First-principles data

With r2SCAN, we obtain for YAsSe (I4/mmm) a reflectivity for light of wavelength 450 nm of 23 %, a reflectivity for light of wavelength 550 nm of 35 %, a reflectivity for light of wavelength 633 nm of 52 % and a reflectivity for light of wavelength 650 nm of 54 %.

Calculations on Sr2Pd2Cu (Immm) with r2SCAN yield an absorption cross section per particle volume (C_abs/V) for a small sphere immersed in water, 400 to 700 nm of 23 μm²/μm³ and an absorption cross section per particle volume (C_abs/V) for a small sphere immersed in water, 700 to 1350 nm of 8.9 μm²/μm³.

Calculations on Tl2Y2ZrSe6 (C2/m) with r2SCAN+rVV10 yield a DOS effective mass m_d* of the conduction band of 1.3 m_0, an electron effective density of states (Nc) at 300 K of 3.5e+19 per cm³, an energy separation to the next conduction band of 0.18 eV, a hole effective mass m_p* of 0.42 m_0, a m_h* (DOS) of 0.49 m_0 and a N_v at 300 K of 8.7e+18 per cm³.

Calculations on CeH2Cl6 (C2/c) with r2SCAN+rVV10 yield a V/N of 24.2 Å^3/atom.

With r2SCAN, we obtain for TaPt9Sn2 (P4/mmm) an absorptive part of the interband relative permittivity at 0.5 eV of 24, an absorptive part of the interband relative permittivity at 0.75 eV of 24, an absorptive part of the interband relative permittivity at 1 eV of 23, an absorptive part of the interband relative permittivity at 1.25 eV of 33, an absorptive part of the interband relative permittivity at 1.5 eV of 29 and an absorptive part of the interband relative permittivity at 2 eV of 35.

With r2SCAN, we obtain for Y2NiIr (Amm2) an absorptive part of the interband relative permittivity at 3 eV of 12 and an absorptive part of the interband relative permittivity at 5 eV of 6.5.

Calculations on CsK(H6TeO6)(SO4) (P21/c) with r2SCAN yield an electron effective mass m_e* at 15° from c of 0.97 m_0, a m_e* at 15° from the (100) plane normal of 1.0 m_0 and an electron mass parallel to the b-axis of 1.1 m_0.

Calculations on HfTi2Zn (P4/mmm) with r2SCAN yield a Hf 5d electron count per atom (filled states) of 3.5, a DOS-weighted average of E − E_F over occupied Hf 5d states of -1.54 eV, a Ti 3d electron count per atom (filled states) of 3.0, a DOS-weighted average of E − E_F over occupied Ti 3d states of -1.09 eV, a Zn 3d electron count per atom (filled states) of 9.9 and a DOS-weighted average of E − E_F over occupied Zn 3d states of -6.91 eV.